1. V_O with added N near the a-HfO₂/a-SiO₂ interface, d_int = 5.5 Å (in a-HfO₂, from interface #1): HSE06 (remark: one site in one model; this method missed its lab check) isotropic 14N hyperfine splitting constant of the atom bearing the most spin density, in the 0 charge state 28.5 MHz